1. methylated amorphous SiO2 (a model of SiOCH), with 2.8 Si-CH3 and 1.4 OH per nm², acetone adsorbed, 1.45 nm² cell: r2SCAN+rVV10 (remark: one patch of a glass that a learned potential made; the slab may have a lower form) change in the cell's dipole moment on adsorption (positive if its positive end points outward) 0.10 e Å, ΔE_ZPE of adsorption 0.06 eV, molar entropy of adsorption (harmonic) at 250 °C and 1 bar -164 J/(mol K)
2. bare Ru(0001), NH3 adsorbed on a full inhibitor layer of aniline (bound by aniline → C6H6N* + ½ H2; 1.9 per nm²), 1.57 nm² cell: r2SCAN+rVV10 change in the cell's dipole moment on adsorption (positive if its positive end points outward) 0.21 e Å, ΔWF upon adsorption -0.24 eV, ΔE_ZPE of adsorption 0.13 eV, molar entropy of adsorption (harmonic) at 250 °C and 1 bar -162 J/(mol K)
3. a-Si3N4 with 4.3 NH2/nm² and 4.3 NH/nm², H2 adsorbed on a full inhibitor layer of trichloro(propyl)silane (bound by Si(nPr)Cl3 + H* → SiC3H7Cl2* + HCl; 2.6 per nm²), surface cell area 1.16 nm²: r2SCAN+rVV10 (remark: one patch of a glass that a learned potential made; the slab has a lower form) change in the cell's dipole moment on adsorption (positive if its positive end points outward) 0.00 e Å, ΔE_ZPE of adsorption 0.05 eV, molar entropy of adsorption (harmonic) at 250 °C and 1 bar -70 J/(mol K)
4. W (110), bare, diethyl sulfide adsorbed, surface cell area 1.13 nm²: r2SCAN+rVV10 change in the cell's dipole moment on adsorption (positive if its positive end points outward) 0.78 e Å, ΔWF upon adsorption -1.26 eV, ΔE_ZPE of adsorption 0.00 eV, molar entropy of adsorption (harmonic) at 250 °C and 1 bar -176 J/(mol K)